DFT results

With optB88-vdW, we obtain for a neutral vacancy on the N sublattice (site 3 of 4) in InGa₅N₆ (R3) (24-atom cell) (remark: doubtful: the moment doesn't fit the electron count, so bands are partly filled on this k-mesh) a net spin magnetisation per cell of 0.561 μ_B and a largest on-site spin moment of 0.092 μ_B.

Calculations on Cd substituting for In (site 2 of 6) in In6As5Sb (P3m1) (16.7% Cd) with r2SCAN (remark: doubtful) yield a net spin magnetisation per cell of 0.004 μ_B and a largest on-site spin moment of 0.002 μ_B.

With WC, we obtain for a neutral vacancy on the N sublattice (next to 3 Si) in Hf₃Si₃N₈ (R3) (28-atom cell) a net spin magnetisation per cell of 0.961 μ_B and a largest on-site spin moment of 0.073 μ_B.

Calculations on a neutral Zn vacancy in Mg2CdZnO4 (Pmm2) (32-atom cell) with PBEsol (remark: doubtful: the moment doesn't fit the electron count, so bands are partly filled on this k-mesh) yield a net spin magnetisation per cell of 0.839 μ_B and a largest on-site spin moment of 0.124 μ_B.